When Mg$_2$TiAl [F222, No. 22] is calculated with DFT (LDA) (remark: doubtful: it relaxed to a cell whose proportions differ from the given one's by over 8%), the mixing energy relative to Ti$_3$Al and Mg$_3$Al in the I4/mmm structure is 173.7 meV/atom.